DFT results

Task: estimate the r2SCAN result for ordered Cs0.25K0.25Rb0.5MgP (I4mm, No. 107) (under biaxial strain of +2% in the (100) plane).
Answer: wavenumber of the lowest-lying optical phonon at the Brillouin zone centre (negative if imaginary) 58.33 cm⁻¹, average electronic part of the relative permittivity 5.518 and long-wavelength index of refraction (isotropic average) 2.349

Q: What does HSE06 give for GeLaPtY (Amm2, No. 38)?
A: The wavenumber of the lowest-lying optical phonon at the Brillouin zone centre (negative if imaginary) is 60.10 cm⁻¹.

Task: estimate the MACE-MPA-0 (machine-learned potential) result for Ba2H5Ir (I4mm, No. 107).
Answer: wavenumber of the lowest-lying optical phonon at the Brillouin zone centre (negative if imaginary) 87.69 cm⁻¹

Q: What does HSE06 give for NbO4Sb (Cmc21, No. 36) (under biaxial strain of +0.8% in the (001) plane)?
A: The wavenumber of the lowest-lying optical phonon at the Brillouin zone centre (negative if imaginary) is 64.77 cm⁻¹.

Task: estimate the r2SCAN result for BeHgZn2S4 (R3m).
Answer: wavenumber of the lowest-lying optical phonon at the Brillouin zone centre (negative if imaginary) 27.24 cm⁻¹

Task: estimate the LDA result for HfRhPdSn (F-43m) (on the lattice of HfRhNiSn).
Answer: wavenumber of the lowest-lying optical phonon at the Brillouin zone centre (negative if imaginary) 97.45 cm⁻¹

Q: What does r2SCAN give for Ag4As2Sr (R-3m, No. 166)?
A: The wavenumber of the lowest-lying optical phonon at the Brillouin zone centre (negative if imaginary) is 39.87 cm⁻¹.

Q: What does PBEsol give for BrGaH (C2/m, No. 12)?
A: The wavenumber of the lowest-lying optical phonon at the Brillouin zone centre (negative if imaginary) is -111.8 cm⁻¹, the average electronic part of the relative permittivity is 4.873 and the long-wavelength index of refraction (isotropic average) is 2.208.